compound  symmetry  system  theory  remark  result
Rb4PtAs2  R-3m  at 1.5 GPa  r2SCAN  -  volumetric change -7.598 %
SrMgLa$_2$O$_5$  Immm, orthorhombic  -  MACE-MPA-0 (machine-learned potential)  without LO-TO splitting  highest phonon wavenumber at q = 0 (without LO–TO splitting) 694 cm-1
HfPt$_2$Se$_5$Te  P3m1, trigonal  -  r2SCAN+rVV10  -  single-crystal elastic constant C33 27.32 GPa; single-crystal elastic constant C44 17.49 GPa; polycrystalline Poisson's ratio ν (Hill average) 0.225
Ta3VNi2  Fmm2  -  PBEsol  -  calculated E$_g$ 0.0 eV